First-principles data

Calculations on the ligand transfer F* + CH3OH → OCH3* + HF, which hands OCH3 to a top Si atom (originally bonded to 3 O and 1 F) on α-cristobalite SiO2(101) with 4.9 F per nm² (1.63 nm² cell) with transition-state theory on ωB97M-V//r2SCAN+rVV10 (remark: r2SCAN+rVV10 missed its lab check on barriers) yield a log10 of the rate of passing over the activation barrier in s⁻¹ per available site, gas reactant at 1 Torr, 150 °C of -8.3, a log10 of the rate of passing over the activation barrier in s⁻¹ per available site, gas reactant at 1 Torr, 250 °C of -6.5, a log10 of the rate of passing over the activation barrier in s⁻¹ per available site, gas reactant at 1 Torr, 350 °C of -5.2, a log10 of the unimolecular rate constant in s⁻¹ at 150 °C, adsorbed state to transition state of -2.2, a log10 of the unimolecular rate constant in s⁻¹ at 250 °C, adsorbed state to transition state of 0.4 and a log10 of the unimolecular rate constant in s⁻¹ at 350 °C, adsorbed state to transition state of 2.2. Calculations on the reaction SiH3CH3(g) → SiH3* + CH3* (dissociative adsorption; SiH3 goes to the Ge rest atom and CH3 to the Ge adatom) at an adatom and the nearest rest atom (bare Ge and bare Ge) on clean Ge(111)-2×2 with adatoms (1.66 nm² cell) with transition-state theory on r2SCAN+rVV10 (remark: this method missed its lab check on barriers) yield a log10 of the gas-surface reaction rate in s⁻¹ per free site at a reactant gas pressure of 1 Torr and 300 °C of -10.3, a log10 of the gas-surface reaction rate in s⁻¹ per free site at a reactant gas pressure of 1 Torr and 400 °C of -8.5, a log10 of the gas-surface reaction rate in s⁻¹ per free site at a reactant gas pressure of 1 Torr and 500 °C of -7.2, a log10 of the rate coefficient in s⁻¹ for crossing the barrier out of the adsorbed state at 300 °C of -3.0, a log10 of the rate coefficient in s⁻¹ for crossing the barrier out of the adsorbed state at 400 °C of -1.0 and a log10 of the rate coefficient in s⁻¹ for crossing the barrier out of the adsorbed state at 500 °C of 0.5. Calculations on the reaction Si-H* + InCp → Si-In* + CpH (ligand exchange on a hydrogen-ended surface) on Si(100)-(2×1):H (one H per dimer atom) (lateral cell size 1.18 nm²) with transition-state theory on HSE06-D3(BJ)//r2SCAN+rVV10 with a ωB97M-V cluster correction (remark: not checked against measurements) yield a log10 of the pseudo-first-order rate constant (s⁻¹) for reaction of a free site with the gas at 1 Torr and 100 °C of -13.0, a log10 of the pseudo-first-order rate constant (s⁻¹) for reaction of a free site with the gas at 1 Torr and 200 °C of -9.8, a log10 of the pseudo-first-order rate constant (s⁻¹) for reaction of a free site with the gas at 1 Torr and 300 °C of -7.7, a log10 of the pseudo-first-order rate constant (s⁻¹) for reaction of a free site with the gas at 1 Torr and 400 °C of -6.2, a common logarithm of the rate coefficient in s⁻¹ for reaction from the adsorbed state at T = 100 °C of -6.9 and a common logarithm of the rate coefficient in s⁻¹ for reaction from the adsorbed state at T = 200 °C of -2.7. Calculations on the etch step F2(g) → F (on a further Ge and a further Si) + F (on the site's neighbour Si), with the surface's Ge-Si parted (the first reaction of F2 near the Ge-Si back bond of (*Ge)(*Si)(*SiF)GeF) on Si0.5Ge0.5(100)-(2×1), with one F on each dimer atom (at a site with one Ge that starts bonded to F at 1.75, Si at 2.40, Si at 2.47 and Ge at 2.44 Å, 1.22 nm² cell) with transition-state theory on HSE06-D3(BJ)//r2SCAN+rVV10 (remark: r2SCAN+rVV10 missed its lab check on barriers; another bond may react more easily; one random arrangement of the alloy; the saddle may be that of another motion) yield a log₁₀[r(1 Torr, 25 °C)/s⁻¹] for reaction from the gas phase (r per free site) of 3.5, a log₁₀[r(1 Torr, 250 °C)/s⁻¹] for reaction from the gas phase (r per free site) of 3.6 and a log₁₀[r(1 Torr, 600 °C)/s⁻¹] for reaction from the gas phase (r per free site) of 3.8. With transition-state theory on HSE06-D3(BJ)//r2SCAN+rVV10 with a ωB97M-V cluster correction, we obtain for the etch step (*N)SiF3 + HF(g) → *NH + SiF4(g) (HF breaking the last Si-N back bond, with a neighbouring group of the surface as the proton's relay; once the site has reacted with 2 HF) on β-Si3N4(0001) with a mixed termination of 6.0 OH nm⁻² and 6.0 NH nm⁻² (1.50 nm² slab model) (remark: r2SCAN+rVV10 missed its lab check on barriers; a lower path may exist; the surface is metastable, as it has a lower form) a log₁₀[r(1 Torr, 25 °C)/s⁻¹] for reaction from the gas phase (r per free site) of -24.2, a log₁₀[r(1 Torr, 250 °C)/s⁻¹] for reaction from the gas phase (r per free site) of -12.9, a log₁₀[r(1 Torr, 600 °C)/s⁻¹] for reaction from the gas phase (r per free site) of -6.9, a common logarithm of the rate coefficient in s⁻¹ for crossing the barrier from the adsorbed state at 25 °C of -22.9, a common logarithm of the rate coefficient in s⁻¹ for crossing the barrier from the adsorbed state at 250 °C of -7.9 and a common logarithm of the rate coefficient in s⁻¹ for crossing the barrier from the adsorbed state at 600 °C of 0.1. With transition-state theory on RPBE//r2SCAN+rVV10, we obtain for the reaction CCl4(g) → CCl3* + Cl* (dissociative adsorption; CCl3 goes to the As atom and Cl to the Ga atom) at a threefold atom at the trench's edge and the dimer atom that it bears (bare Ga and bare As) on clean GaAs(001) β2(2×4) (lateral cell area of 2.55 nm²) (remark: r2SCAN+rVV10 missed its lab check on barriers; a carrier lies partly on the slab's underside; a spin crossing wasn't calculated; a structure isn't fully relaxed; its electronic state is in doubt; the path was followed in a higher electronic state) a log10 of the gas-surface reaction rate in s⁻¹ per free site at a reactant gas pressure of 1 Torr and 400 °C of -3.7, a log10 of the gas-surface reaction rate in s⁻¹ per free site at a reactant gas pressure of 1 Torr and 550 °C of -2.5 and a log10 of the gas-surface reaction rate in s⁻¹ per free site at a reactant gas pressure of 1 Torr and 700 °C of -1.7.